Computed values

We ran r2SCAN-D4//ωB97X-D3(BJ) on the appearance of Cl⁺ from gaseous CHClI under electron impact (co-products: CHI + 2 e⁻) (remark: not checked against measurements; a ground state's spin is unsure) and found that its thermochemical threshold energy at 0 K is 17.02 eV.